Relaxed structures from a DFT study of N on P's site at the B core of the 30° Shockley partial in BP (F-43m)

They can include metastable forms and reference structures, such as a clean host or a free molecule. Learned potentials proposed many of the starting structures, and made any amorphous part.

The defect in the dipole's cell (B288NP287, charge -2), relaxed in r2SCAN:
576
Lattice="17.1489 -15.7539 0.7958 16.2748 15.7539 -0.6512 0 0 12.8304" pbc="T T T"
P 10.002 7.541 -0.245
B 11.876 8.189 -0.155
B 22.998 8.192 -0.195
P 13.772 4.906 -0.101
P 19.34 4.908 -0.08
B 15.627 5.56 -0.08
B 21.176 5.57 -0.122
P 15.609 7.524 -0.093
P 21.16 7.525 -0.133
B 17.463 8.176 -0.089
P 17.469 10.14 -0.068
P 11.89 10.165 -0.136
B 13.765 10.806 -0.076
B 19.319 10.792 -0.085
P 17.551 2.287 -0.011
B 13.822 2.941 -0.046
B 19.385 2.947 -0.034
P 13.808 12.772 -0.013
P 19.344 12.757 -0.034
B 15.679 13.428 0.012
P 10.331 -0.361 0.143
P 15.808 -0.334 0.085
B 12.135 0.31 0.081
B 17.634 0.322 0.069
B 10.367 -2.341 0.239
B 21.465 -2.28 0.217
B 23.337 0.29 0.219
P 23.419 -5.536 0.365
B 8.585 -5.027 0.379
P 8.574 -3.109 0.372
P 25.274 -2.79 0.421
P 6.723 -5.624 0.47
B 25.271 -4.824 0.47
B 4.909 -2.343 0.575
B 27.205 -2.255 0.722
P 4.956 -0.344 0.705
B 3.162 0.329 0.781
P 32.938 -0.337 0.928
B 31.125 0.333 0.97
P 3.359 2.306 0.956
B 5.266 2.944 1.034
P 27.278 -0.294 1.078
P 5.305 4.917 1.102
B 27.572 2.984 1.231
P 27.604 4.941 1.258
B 7.188 5.551 1.255
B 9.066 8.22 1.323
P 9.143 2.234 1.427
P 25.722 2.344 1.408
P 10.963 4.899 1.424
B 23.936 5.609 1.374
P 23.927 7.548 1.38
B 11.004 2.927 1.489
B 22.146 2.971 1.511
P 16.564 4.905 1.533
P 22.108 4.926 1.469
B 12.826 5.561 1.483
B 18.409 5.56 1.523
P 12.814 7.532 1.465
P 18.39 7.52 1.511
B 14.677 8.181 1.506
B 20.235 8.173 1.483
P 14.689 10.149 1.528
P 20.235 10.13 1.5
B 16.55 10.8 1.546
B 20.406 0.326 1.648
P 14.771 2.285 1.582
P 20.324 2.293 1.569
B 16.612 2.942 1.58
P 16.587 12.767 1.602
B 18.442 13.425 1.595
B 16.816 -12.772 1.747
P 7.658 -0.549 1.668
P 13.053 -0.341 1.704
P 18.579 -0.332 1.677
N 24.063 -0.27 1.709
B 9.379 0.287 1.718
B 14.876 0.321 1.677
P 14.958 -13.436 1.753
P 16.865 -10.807 1.806
B 18.729 -10.15 1.825
P 18.749 -8.18 1.849
B 15.033 -7.535 1.843
P 15.019 -5.573 1.833
B 16.866 -4.916 1.823
P 11.294 -2.979 1.841
P 16.823 -2.953 1.778
B 13.12 -2.308 1.784
B 18.666 -2.295 1.775
B 13.176 -10.154 1.853
P 13.185 -8.194 1.872
B 20.616 -7.521 1.891
P 20.614 -5.542 1.874
B 11.326 -4.941 1.881
B 22.486 -4.862 1.932
P 22.442 -2.866 1.859
B 24.242 -1.956 1.871
P 24.352 -8.209 2.03
B 9.507 -7.576 1.962
P 9.501 -5.64 1.965
B 7.654 -2.45 1.974
B 25.519 0.422 1.984
P 26.226 -5.536 2.097
B 5.801 -4.977 2.098
P 5.811 -3.029 2.134
B 28.112 -4.918 2.252
P 28.145 -2.947 2.318
B 5.993 0.288 2.292
B 30.043 -2.314 2.391
P 2.249 -0.34 2.37
B 0.431 0.329 2.412
P 30.199 -0.332 2.548
B 28.407 0.339 2.616
P 6.215 2.249 2.631
P 28.499 2.324 2.776
B 8.136 2.864 2.94
P 8.132 4.866 2.902
B 26.697 5.614 2.883
B 23.212 0.265 3.031
B 24.839 3.114 2.969
P 24.842 5.013 2.971
B 10.005 5.551 2.992
P 10.003 7.542 2.961
B 23.005 8.182 3.012
P 11.97 2.274 3.14
P 23.082 2.295 3.082
P 13.772 4.907 3.107
P 19.344 4.906 3.126
B 15.626 5.56 3.128
B 21.183 5.567 3.084
P 15.61 7.525 3.114
P 21.163 7.524 3.075
B 11.876 8.192 3.054
B 17.464 8.178 3.119
P 17.473 10.143 3.139
P 11.889 10.169 3.074
B 13.763 10.809 3.134
B 19.324 10.797 3.121
P 21.355 -0.325 3.243
P 17.555 2.287 3.196
B 13.819 2.941 3.162
B 19.39 2.944 3.17
P 13.803 12.777 3.197
P 19.358 12.763 3.169
B 15.676 13.43 3.223
P 17.721 -13.44 3.337
P 10.29 -0.358 3.346
P 15.812 -0.333 3.296
B 12.107 0.309 3.285
B 17.646 0.323 3.274
B 14.062 -12.766 3.383
B 19.597 -12.778 3.364
P 14.096 -10.806 3.436
P 19.65 -10.812 3.428
B 15.947 -10.15 3.42
P 15.96 -8.187 3.442
B 17.814 -7.531 3.448
P 17.803 -5.568 3.436
B 14.09 -4.919 3.437
P 14.049 -2.957 3.395
P 19.613 -2.949 3.404
B 10.36 -2.33 3.442
B 15.885 -2.297 3.37
B 21.455 -2.279 3.422
B 21.527 -10.166 3.49
P 10.427 -8.201 3.55
P 21.548 -8.188 3.509
B 12.266 -7.536 3.487
P 12.251 -5.581 3.479
B 19.656 -4.911 3.457
B 23.419 -7.529 3.598
P 23.425 -5.534 3.566
B 8.579 -4.994 3.577
B 25.287 -4.835 3.639
P 8.559 -3.056 3.57
P 25.3 -2.809 3.59
P 6.728 -5.623 3.676
B 4.931 -2.336 3.779
B 25.749 0.501 3.849
B 27.231 -2.257 3.919
P 5.03 -0.348 3.905
B 3.205 0.32 3.969
P 27.446 -0.294 4.177
P 32.925 -0.336 4.151
B 31.097 0.333 4.193
P 3.371 2.298 4.158
B 5.277 2.933 4.235
P 5.31 4.911 4.305
B 27.603 3.019 4.405
P 25.78 2.372 4.465
P 27.619 4.961 4.456
B 7.191 5.55 4.46
B 9.066 8.223 4.528
P 9.141 2.229 4.637
P 10.962 4.898 4.632
B 23.938 5.607 4.606
P 23.926 7.551 4.607
P 24.17 -0.293 4.745
B 10.999 2.925 4.699
B 22.155 2.934 4.71
P 16.564 4.905 4.74
P 22.116 4.908 4.674
B 12.825 5.56 4.691
B 18.41 5.559 4.729
P 12.814 7.53 4.672
P 18.391 7.521 4.718
B 14.679 8.181 4.713
B 20.236 8.175 4.689
P 14.692 10.148 4.734
P 20.238 10.133 4.707
P 14.768 2.285 4.79
P 20.326 2.29 4.779
B 16.612 2.941 4.787
B 16.554 10.8 4.752
P 16.595 12.767 4.807
B 18.453 13.426 4.8
P 7.62 -0.523 4.891
P 13.033 -0.339 4.914
P 18.594 -0.331 4.888
B 9.344 0.285 4.924
B 14.865 0.321 4.884
B 20.434 0.331 4.856
P 14.952 -13.437 4.965
B 16.813 -12.775 4.958
P 16.863 -10.81 5.014
B 18.726 -10.155 5.032
P 15.021 -5.569 5.041
B 16.867 -4.914 5.031
P 11.281 -2.97 5.05
P 16.824 -2.95 4.987
B 13.111 -2.304 4.993
B 18.668 -2.294 4.984
B 13.184 -10.141 5.057
P 13.19 -8.186 5.078
P 18.745 -8.187 5.056
B 15.035 -7.53 5.051
B 20.61 -7.533 5.097
P 20.605 -5.561 5.079
B 11.32 -4.932 5.089
B 22.468 -4.894 5.136
P 22.444 -2.92 5.067
B 24.311 -2.228 5.123
P 24.353 -8.209 5.235
B 9.5 -7.559 5.173
P 9.489 -5.613 5.175
B 7.646 -2.411 5.189
P 26.225 -5.53 5.301
B 5.803 -4.971 5.305
P 5.819 -3.023 5.341
B 28.108 -4.912 5.464
P 28.141 -2.936 5.536
B 6.003 0.294 5.545
B 30.035 -2.307 5.608
P 2.281 -0.34 5.565
B 0.461 0.328 5.61
P 30.14 -0.323 5.788
P 6.211 2.252 5.845
B 28.294 0.364 5.864
P 28.461 2.337 5.987
B 8.129 2.867 6.146
P 8.131 4.866 6.11
B 26.705 5.603 6.088
B 24.901 2.952 6.175
P 24.874 4.928 6.174
B 10.004 5.55 6.199
P 10.004 7.541 6.167
B 23 8.2 6.22
P 23.085 2.304 6.316
P 13.771 4.905 6.316
P 19.343 4.906 6.332
B 15.626 5.559 6.336
B 21.183 5.561 6.287
P 15.61 7.525 6.322
P 21.164 7.523 6.279
B 11.876 8.189 6.259
B 17.465 8.177 6.326
P 17.473 10.143 6.347
P 11.892 10.165 6.278
B 13.767 10.807 6.338
B 19.326 10.796 6.33
B 23.22 0.353 6.395
P 11.965 2.272 6.35
P 17.554 2.286 6.402
B 13.816 2.939 6.371
B 19.389 2.944 6.376
P 13.813 12.774 6.4
P 19.36 12.763 6.379
B 15.685 13.43 6.425
P 17.731 -13.442 6.541
P 15.808 -0.333 6.499
P 21.383 -0.321 6.473
B 12.086 0.308 6.507
B 17.644 0.323 6.478
B 14.045 -12.77 6.594
B 19.604 -12.782 6.566
P 14.091 -10.806 6.645
P 19.653 -10.816 6.633
B 15.945 -10.152 6.627
P 15.96 -8.187 6.65
P 17.804 -5.567 6.643
B 14.088 -4.918 6.644
P 14.044 -2.955 6.602
P 19.621 -2.946 6.609
B 15.883 -2.297 6.577
B 21.473 -2.282 6.629
P 10.253 -0.354 6.554
B 21.528 -10.172 6.694
P 21.546 -8.195 6.715
B 12.264 -7.537 6.694
B 17.814 -7.533 6.655
P 12.247 -5.578 6.686
B 19.659 -4.912 6.663
B 10.347 -2.321 6.654
P 10.423 -8.202 6.755
B 23.417 -7.538 6.807
P 23.419 -5.548 6.777
B 8.567 -4.965 6.798
P 8.537 -3.018 6.791
P 25.293 -2.861 6.827
P 6.723 -5.611 6.886
B 25.289 -4.862 6.867
B 4.932 -2.337 6.991
B 27.208 -2.254 7.144
P 5.036 -0.353 7.126
B 3.213 0.32 7.183
P 32.95 -0.336 7.338
B 31.136 0.334 7.38
P 3.37 2.298 7.365
B 5.27 2.94 7.442
P 27.36 -0.284 7.502
P 5.307 4.913 7.514
B 27.597 3.022 7.644
P 27.619 4.963 7.672
B 7.189 5.547 7.669
B 9.068 8.213 7.74
P 9.123 2.226 7.844
P 25.767 2.39 7.829
P 10.957 4.896 7.842
B 23.938 5.607 7.789
P 23.927 7.55 7.794
B 10.989 2.921 7.908
B 22.148 2.96 7.926
P 16.565 4.903 7.948
P 22.112 4.92 7.884
B 12.822 5.558 7.899
B 18.411 5.557 7.938
P 12.812 7.53 7.881
P 18.391 7.518 7.926
B 14.677 8.181 7.921
B 20.237 8.169 7.898
P 14.689 10.149 7.943
P 20.237 10.128 7.916
P 14.769 2.284 7.997
P 20.325 2.293 7.985
B 16.613 2.94 7.995
B 16.552 10.801 7.96
P 16.593 12.768 8.016
B 18.45 13.426 8.009
P 13.034 -0.34 8.121
P 18.588 -0.331 8.093
P 24.079 -0.279 8.102
B 9.288 0.284 8.135
B 14.869 0.32 8.093
B 20.419 0.331 8.067
P 14.962 -13.435 8.167
B 16.819 -12.773 8.159
P 16.866 -10.809 8.22
B 18.728 -10.156 8.238
P 15.021 -5.569 8.247
B 16.867 -4.914 8.237
P 16.826 -2.95 8.192
B 13.11 -2.304 8.201
B 18.671 -2.294 8.191
B 13.185 -10.14 8.268
P 13.19 -8.185 8.285
P 18.745 -8.189 8.262
B 15.036 -7.53 8.258
B 20.609 -7.536 8.304
P 20.602 -5.565 8.288
B 11.319 -4.93 8.297
B 22.463 -4.901 8.347
P 11.277 -2.967 8.256
P 22.433 -2.929 8.282
B 24.285 -2.234 8.344
P 24.353 -8.214 8.445
B 9.5 -7.557 8.377
P 9.488 -5.611 8.38
B 7.632 -2.41 8.439
B 25.763 0.532 8.412
P 26.232 -5.55 8.514
B 5.8 -4.974 8.518
P 5.811 -3.027 8.558
B 28.115 -4.922 8.667
P 28.153 -2.95 8.733
B 30.053 -2.315 8.808
P 7.659 -0.521 8.773
P 2.271 -0.34 8.777
B 0.445 0.328 8.824
B 5.943 0.304 8.756
P 30.236 -0.335 8.97
B 28.462 0.337 9.045
P 6.194 2.257 9.055
P 28.511 2.33 9.191
P 8.128 4.865 9.321
B 26.7 5.617 9.297
B 8.121 2.863 9.357
B 24.841 3.114 9.397
P 24.842 5.015 9.389
B 10.001 5.55 9.412
P 10.001 7.544 9.382
B 23.004 8.18 9.429
P 23.063 2.329 9.541
P 13.77 4.904 9.522
P 19.346 4.904 9.543
B 15.625 5.558 9.542
B 21.186 5.559 9.504
P 15.609 7.523 9.529
P 21.164 7.518 9.492
B 11.874 8.19 9.47
B 17.463 8.176 9.533
P 11.889 10.166 9.49
B 13.764 10.807 9.55
B 19.322 10.793 9.537
P 11.963 2.267 9.556
P 17.558 2.286 9.612
B 13.815 2.938 9.577
B 19.394 2.943 9.589
P 17.471 10.141 9.554
P 13.807 12.775 9.614
P 19.353 12.76 9.588
B 15.679 13.429 9.638
P 15.819 -0.333 9.709
P 21.322 -0.316 9.713
B 12.096 0.303 9.717
B 17.658 0.323 9.694
B 23.108 0.357 9.681
P 17.724 -13.441 9.75
B 14.07 -12.763 9.798
B 19.6 -12.782 9.774
P 19.65 -10.815 9.841
B 15.95 -10.149 9.834
P 14.049 -2.956 9.806
P 19.618 -2.948 9.82
B 15.887 -2.297 9.784
B 21.465 -2.28 9.844
P 10.257 -0.354 9.772
P 14.101 -10.802 9.851
B 21.526 -10.169 9.903
P 15.962 -8.186 9.857
P 21.545 -8.193 9.924
B 12.267 -7.534 9.901
B 17.815 -7.532 9.862
P 12.252 -5.578 9.89
P 17.803 -5.568 9.85
B 14.091 -4.917 9.85
B 19.657 -4.913 9.872
B 10.345 -2.327 9.866
P 10.427 -8.198 9.96
B 23.416 -7.537 10.015
P 23.421 -5.548 9.985
B 8.574 -4.991 10.018
P 8.543 -3.051 10.011
P 25.305 -2.87 10.025
P 6.725 -5.625 10.095
B 25.293 -4.864 10.071
B 4.923 -2.338 10.2
B 27.233 -2.267 10.33
P 4.999 -0.349 10.332
B 25.803 0.527 10.302
B 3.192 0.323 10.405
P 27.479 -0.3 10.597
P 32.934 -0.337 10.568
B 31.111 0.331 10.616
P 3.364 2.304 10.578
B 5.263 2.949 10.65
P 5.304 4.92 10.724
B 27.613 3.026 10.822
P 25.792 2.388 10.896
P 27.625 4.964 10.87
B 7.188 5.552 10.878
P 10.957 4.892 11.049
B 23.936 5.608 11.025
P 23.927 7.548 11.022
B 9.063 8.227 10.955
P 9.123 2.221 11.056
B 10.992 2.914 11.115
P 22.113 4.912 11.11
B 12.822 5.556 11.106
B 18.409 5.558 11.145
P 12.812 7.528 11.088
P 18.389 7.519 11.133
B 14.677 8.178 11.128
B 20.233 8.171 11.105
P 20.232 10.127 11.123
P 14.77 2.284 11.202
P 20.325 2.291 11.206
B 16.613 2.941 11.202
B 22.151 2.941 11.161
P 16.564 4.904 11.155
P 14.689 10.145 11.15
B 16.551 10.798 11.168
P 16.589 12.764 11.224
B 18.443 13.424 11.216
P 13.052 -0.342 11.319
P 18.594 -0.331 11.328
P 24.213 -0.271 11.265
B 14.876 0.32 11.296
B 20.432 0.332 11.313
P 14.955 -13.437 11.382
B 16.815 -12.774 11.373
P 16.864 -10.809 11.429
B 18.727 -10.154 11.447
B 16.868 -4.914 11.446
P 16.825 -2.95 11.4
B 13.118 -2.307 11.405
B 18.669 -2.294 11.402
B 9.301 0.275 11.387
B 13.188 -10.139 11.472
P 13.193 -8.185 11.492
P 18.745 -8.186 11.471
B 15.037 -7.53 11.465
B 20.61 -7.532 11.512
P 15.022 -5.57 11.455
P 20.605 -5.56 11.496
B 11.325 -4.94 11.503
P 11.29 -2.977 11.458
P 22.445 -2.917 11.488
B 24.315 -2.224 11.533
B 9.506 -7.576 11.587
P 9.5 -5.64 11.586
B 22.469 -4.892 11.553
P 24.351 -8.208 11.655
P 26.221 -5.523 11.734
B 5.796 -4.982 11.723
B 7.633 -2.444 11.663
P 5.8 -3.036 11.767
B 28.107 -4.914 11.88
P 28.141 -2.941 11.949
B 30.035 -2.311 12.023
P 7.629 -0.545 12.008
P 2.257 -0.34 11.987
B 0.448 0.33 12.032
B 5.912 0.306 11.959
P 30.14 -0.328 12.211
B 28.288 0.348 12.288
P 6.189 2.264 12.263
P 28.457 2.324 12.404
P 8.127 4.869 12.528
B 26.706 5.595 12.504
B 8.124 2.871 12.564
B 24.899 2.966 12.596
P 24.873 4.933 12.591
B 10.003 5.549 12.616
P 11.974 2.273 12.76
P 23.103 2.279 12.776
P 21.427 -0.327 12.935
P 17.726 -13.439 12.959
B 14.042 -12.774 13.01
B 19.599 -12.776 12.985
B 15.944 -10.153 13.043
P 14.05 -2.96 13.015
P 19.617 -2.945 13.024
B 15.885 -2.299 12.992
P 14.089 -10.81 13.06
P 19.651 -10.81 13.05
B 21.526 -10.164 13.113
P 15.959 -8.188 13.065
P 21.547 -8.187 13.133
B 12.266 -7.542 13.109
B 17.814 -7.532 13.07
P 12.253 -5.585 13.1
P 17.805 -5.567 13.059
B 14.091 -4.921 13.059
B 19.66 -4.908 13.08
P 10.428 -8.215 13.17
B 23.417 -7.53 13.225
